- BiSi2NbO8(1 0 0) surface (I-4m2), 10.2 Å film: PBEsol electron affinity χ 4.7 eV
- LiNbO3-type ZnGeO3(11-20) surface, 5.1 Å film: PBE electron affinity χ 5.3 eV
- MgBe2As2(11-20) surface (P-3m1), 15.1 Å film: PBEsol electron affinity χ 3.9 eV
- vacancy-ordered double perovskite Rb2SnCl6(1 1 1) surface, 17.5 Å film: PBE electron affinity χ 4.2 eV
- brookite (TiO2), (0 1 0) slab, 9.3 Å film: PBEsol electron affinity χ 5.3 eV [measured: TiO2 (phase not stated): electron affinity = 3.9 eV]
- rock-salt PbSe (Fm-3m), (001) surface, 9.2 Å film: PBEsol electron affinity χ 3.8 eV [measured: PbSe (Fm-3m): electron affinity = 4.2 eV]
- HfSe2, sheet: HSE06 electron affinity χ 4.8 eV
- Si2CGe (R3m), (11-20) surface, 3.5 Å film: PBE+D3(BJ) electron affinity χ 4.1 eV